Calculated properties

Formula	Symmetry	System	Theory	Result
gallium(III) antimonide (GaSb)	F-43m	Be_Ga at the Sb core of the 90° Shockley partial dislocation, Burgers vector 1/6⟨112⟩, line along ⟨110⟩, glide plane (111), core structure: glide set, with the double-period reconstruction, one defect per 17.3 Å of line	r²SCAN	shortest bond length of Be at the dislocation core in the -1 charge state 2.45 Å; Löwdin charge on Be at the dislocation core in charge state -1 1.29 e; lowest-energy site to core center distance (q = -1) 1.1 Å; excess Voronoi volume, in the undecorated dislocation core, of the lowest-energy site for defect charge -1 2.3 %
GaN	P63mc	interstitial Be at the threading edge (a-type) dislocation, Burgers vector 1/3⟨11-20⟩, line along [0001], glide plane (1-100), core structure: 5/7 ring, one defect per 10.4 Å of line	r²SCAN	shortest bond length of Be at the dislocation core in the 0 charge state 1.54 Å; Löwdin charge on Be at the dislocation core in charge state 0 1.58 e; lowest-energy site to core center distance (q = 0) 0.2 Å; excess Voronoi volume, in the undecorated dislocation core, of the lowest-energy site for defect charge 0 -1.6 %
aluminium arsenide (AlAs)	F-43m	Be substituting for Al at the Al core of a 30° Shockley partial, Burgers vector 1/6⟨112⟩, line along ⟨110⟩, glide plane (111), core structure: glide set, with its core atoms paired along the line, one defect per 16.1 Å of line	r²SCAN	nearest-neighbour distance of Be in the bulk, charge state -1 2.31 Å; Löwdin charge of Be in the bulk, charge state -1 1.38 e
aluminium antimonide (AlSb)	F-43m	Be_Al at the Sb core of the 30° Shockley partial dislocation, Burgers vector 1/6⟨112⟩, line along ⟨110⟩, glide plane (111), core structure: glide set, with its core atoms paired along the line, one defect per 17.5 Å of line	r²SCAN	nearest-neighbour distance of Be in the bulk, charge state -1 2.50 Å; Löwdin charge of Be in the bulk, charge state -1 1.30 e
GaAs	F-43m	interstitial Be at the As core of the 90° Shockley partial, Burgers vector 1/6⟨112⟩, line along ⟨110⟩, glide plane (111), core structure: glide set, with the double-period reconstruction, one defect per 16.0 Å of line	r²SCAN	nearest-neighbour distance of Be in the bulk, charge state +2 2.41 Å; Löwdin charge of Be in the bulk, charge state +2 1.48 e